With PBEsol, we obtain for MnRuCoSn [F-43m, #216] a net magnetization of 1.02 Bohr magnetons per atom.
With PBEsol, we obtain for the (10-10) surface of Mn5Ni [P-62m] (7.4 Å film) (remark: doubtful) a net magnetization of 0.92 Bohr magnetons per atom.
With PBEsol, we obtain for the (100) surface of UGeTe [I4/mmm] (8.1 Å film) a net magnetization of 0.65 Bohr magnetons per atom.
With r²SCAN, we obtain for FeCo6Ni2 [C2/m, #12] a net magnetization of 1.67 Bohr magnetons per atom.
Calculations on the Na3CrO4(100) surface [I-42m, #121] (t_film = 7.5 Å) with r2SCAN+rVV10 yield a net magnetization of 0.12 Bohr magnetons per atom.
With LDA, we obtain for the NpAsS(100) surface [P4/nmm, #129] (t_film = 9.5 Å) a net magnetization of 1.18 Bohr magnetons per atom.
Calculations on the Mn3C2(0001) surface [R-3c, #167] (t_film = 8.8 Å) with PBEsol yield a net magnetization of 1.12 Bohr magnetons per atom.
Calculations on a (110) surface slab of GdCrO4 (thickness ~10 Å, S replacing the outermost O atoms) with PBEsol yield a net magnetization of 1.33 Bohr magnetons per atom.
With r²SCAN, we obtain for the CuTa2O6(100) surface [Imm2, #44] (t_film = 5.7 Å) a net magnetization of 0.11 Bohr magnetons per atom.
With PBEsol, we obtain for the Fe2PtNi(11-20) surface [R-3m, #166] (t_film = 6.5 Å) a net magnetization of 1.73 Bohr magnetons per atom.
Calculations on the Sc2CoGa(110) surface [Fm-3m, #225] (t_film = 4.5 Å) with PBEsol (remark: not the ground state) yield a net magnetization of 0.00 Bohr magnetons per atom.
Calculations on the (11-20) surface of IrCo2Ni [P-6m2] (3.9 Å film) with LDA yield a net magnetization of 1.30 Bohr magnetons per atom.